Calculated properties

## cubic ordered Mg₁.₇₅Zn₀.₂₅Ge [No. 215]
DFT-HSE06 results
remark: doubtful: the cell and its end members may not have kept one structure
mixing energy relative to Mg₂Ge and Zn₂Ge in the Fm3̄m structure: 5.939 meV atom⁻¹

## cubic ordered Mg₀.₇₅Zn₁.₂₅Ge [No. 215]
PET-OMAD-S (machine-learned potential) results
remark: doubtful: the cell and its end members may not have kept one structure
mixing energy relative to Mg₂Ge and Zn₂Ge in the Fm3̄m structure: -10.29 meV atom⁻¹